At the HSE06 level, Al3 O8 Sc1 Zn2 in R-3m, rhombohedral ((0001) in-plane biaxial strain of +1.6%, no out-of-plane cell relaxation) shows a computed direct gap Eg,dir of 5.260 eV. According to GGA-PBEsol, rutile SnO2 in P42/mnm (+2% uniaxial strain along [100], other dimensions held) has a computed direct gap Eg,dir of 0.705 eV. Experimentally, unstrained SnO2 (P42/mnm) has a band gap of 3.5 eV (approximate). At the GGA-PBEsol level, a two-dimensional structure of Mo1 Te2 (both in-plane lattice constants changed by +2.4%) shows a computed direct gap Eg,dir of 1.004 eV. According to GGA-PBE, C1 Cu4 O6 Si1 in C2, monoclinic (pressure: 4 GPa) has a computed direct gap Eg,dir of 1.519 eV. According to AM05, Mg1 O4 Se1 in Cmcm, orthorhombic has a computed direct gap Eg,dir of 3.100 eV. According to TASK, As1 Ga1 has a computed direct gap Eg,dir of 1.632 eV. As measured, it has a band gap of 1.43 eV (sphalerite, at Γ). At the B3LYP level, TiSiO4 in P-6m2 (+1% uniaxial strain along [11-20], other dimensions held) shows a computed direct gap Eg,dir of 5.654 eV. At the GLLB-SC level, HfPtS4 in P2/m (+1.6% biaxial strain in the (001) plane, other dimensions held) shows a computed direct gap Eg,dir of 1.499 eV.